First-principles data

At the MACE-MPA-0 (machine-learned potential) level, Pb3Sn2SSe4 (R3m, #160) (-1.5% (0001) biaxial strain) shows a strain-induced change in total energy of 2.250 meV per atom and an average in-plane stress (σxx + σyy)/2 (tensile > 0) of -0.833 GPa. At the rev-vdW-DF2 level, WMo2S2Te4 (P3m1, #156) (uniaxially strained by +2% along [11-20], zero transverse strain) shows a strain-induced change in total energy of 4.102 meV per atom and a σ (uniaxial, tension positive) of 2.856 GPa. At the PET-OMat-S (machine-learned potential) level, chromium titanium aluminum carbide (P6_3/mmc, #194) (shear strain of +3.38% between the [11-20] and [0001] directions) shows a strain-induced change in total energy of 5.010 meV per atom and a σ_shear of 4.367 GPa. According to PET-OMat-S (machine-learned potential), Ca2Cd3Cu2 (C2/m) (+1.6% biaxial strain in the (001) plane) has a strain-induced change in total energy of 2.162 meV per atom and an average in-plane stress (σxx + σyy)/2 (tensile > 0) of 0.933 GPa.